Simulation summary

Task: estimate the r²SCAN result for Li2HgInF8 (space group I-4m2).
Answer: absolute value of the spin moment μ_S at the Hg site (SOC included) 0.32 μB

Task: estimate the r2SCAN+U result for PuHfF7 (space group P2_1).
Answer: absolute value of the spin moment μ_S at the Pu site (SOC included) 4.24 μB and net spin magnetisation including spin-orbit coupling 4.85 μB per formula unit

Task: estimate the r2SCAN+rVV10 result for Tl8USe6 (space group R-3).
Answer: absolute value of the spin moment μ_S at the U site (SOC included) 1.86 μB

Task: estimate the r2SCAN+rVV10 result for Rb4CeU3Te8 (space group R-3m).
Answer: absolute value of the spin moment μ_S at the Ce site (SOC included) 1.11 μB, absolute value of the spin moment μ_S at the U site (SOC included) 2.65 μB and net spin magnetisation including spin-orbit coupling 9.66 μB per formula unit

Task: estimate the r²SCAN result for Fe2Ni6Au (space group C2/m).
Answer: absolute value of the spin moment μ_S at the Fe site (SOC included) 3.16 μB and net spin magnetisation including spin-orbit coupling 10.29 μB per formula unit

Task: estimate the r2SCAN+U result for Ni2Fe3Sn(PO4)6 (space group R3).
Answer: absolute value of the spin moment μ_S at the Ni site (SOC included) 1.75 μB, absolute value of the spin moment μ_S at the Fe site (SOC included) 3.97 μB and net spin magnetisation including spin-orbit coupling 18.56 μB per formula unit

Q: What does r2SCAN+U give for Tl2FeHfO6 (space group R3)?
A: The absolute value of the spin moment μ_S at the Fe site (SOC included) is 3.96 μB.

Task: estimate the r2SCAN+U result for Yb2Co(SO4)2(TeO3)2 (space group P-1).
Answer: absolute value of the spin moment μ_S at the Yb site (SOC included) 0.86 μB, absolute value of the spin moment μ_S at the Co site (SOC included) 2.60 μB and net spin magnetisation including spin-orbit coupling 1.17 μB per formula unit

Task: estimate the r²SCAN result for Mg3TiAu4 (space group Pmmm).
Answer: absolute value of the spin moment μ_S at the Ti site (SOC included) 0.81 μB

Q: What does r2SCAN+U+rVV10 give for Li2HgMnBr6 (space group R3)?
A: The absolute value of the spin moment μ_S at the Mn site (SOC included) is 4.53 μB.

Task: estimate the r2SCAN+U result for Pu2Br3Cl (space group C2/m).
Answer: absolute value of the spin moment μ_S at the Pu site (SOC included) 5.37 μB and net spin magnetisation including spin-orbit coupling 11.74 μB per formula unit

Task: estimate the r²SCAN result for FeRuPt14 (space group Amm2).
Answer: absolute value of the spin moment μ_S at the Fe site (SOC included) 3.52 μB and absolute value of the spin moment μ_S at the Ru site (SOC included) 1.33 μB

Q: What does r2SCAN+rVV10 give for Rb2CeUS4 (space group P2/m)?
A: The absolute value of the spin moment μ_S at the Ce site (SOC included) is 1.04 μB, the absolute value of the spin moment μ_S at the U site (SOC included) is 2.41 μB and the net spin magnetisation including spin-orbit coupling is 3.88 μB per formula unit.

Task: estimate the r²SCAN result for Pd2PtAg2 (space group R-3m).
Answer: absolute value of the spin moment μ_S at the Pd site (SOC included) 0.15 μB, absolute value of the spin moment μ_S at the Pt site (SOC included) 0.19 μB and net spin magnetisation including spin-orbit coupling 0.47 μB per formula unit

Task: estimate the r2SCAN+rVV10 result for CsCuIBr6 (space group P1).
Answer: absolute value of the spin moment μ_S at the Cu site (SOC included) 0.49 μB

Q: What does r²SCAN give for Fe3Pt2 (space group P4/mmm)?
A: The absolute value of the spin moment μ_S at the Pt site (SOC included) is 0.43 μB and the net spin magnetisation including spin-orbit coupling is 9.99 μB per formula unit.

Task: estimate the r²SCAN result for Hf5TaCo6 (space group Immm).
Answer: absolute value of the spin moment μ_S at the Hf site (SOC included) 0.14 μB, absolute value of the spin moment μ_S at the Co site (SOC included) 1.46 μB and net spin magnetisation including spin-orbit coupling 6.79 μB per formula unit

Q: What does r2SCAN+U give for Cd2AuPuO6 (space group C2/m)?
A: The absolute value of the spin moment μ_S at the Pu site (SOC included) is 2.46 μB and the net spin magnetisation including spin-orbit coupling is 2.87 μB per formula unit.

Q: What does r²SCAN give for Sr2CmO4 (space group Pbam)?
A: The Cm spin moment magnitude (with SOC) is 5.30 μB.

Task: estimate the r²SCAN result for V4CoIr5 (space group P4/mmm).
Answer: absolute value of the spin moment μ_S at the V site (SOC included) 0.12 μB, absolute value of the spin moment μ_S at the Co site (SOC included) 2.16 μB and net spin magnetisation including spin-orbit coupling 2.46 μB per formula unit

Q: What does r²SCAN give for CrAu3 (space group Pm-3m)?
A: The absolute value of the spin moment μ_S at the Cr site (SOC included) is 3.91 μB and the net spin magnetisation including spin-orbit coupling is 4.60 μB per formula unit.

Task: estimate the r2SCAN+U result for KGaPu2Cl8 (space group P2/m).
Answer: absolute value of the spin moment μ_S at the Pu site (SOC included) 4.53 μB

Task: estimate the r²SCAN result for Ra2YOsO6 (space group Fm-3m).
Answer: absolute value of the spin moment μ_S at the Os site (SOC included) 1.30 μB

Q: What does r²SCAN give for UNp2TaN4 (space group P2/m)?
A: The absolute value of the spin moment μ_S at the U site (SOC included) is 0.63 μB and the net spin magnetisation including spin-orbit coupling is 7.05 μB per formula unit.